Calculated properties

When Ga1 O5 P1 Zn1 (space group Pnnm) is calculated with r²SCAN, the enthalpy of formation is -2.10 eV atom⁻¹.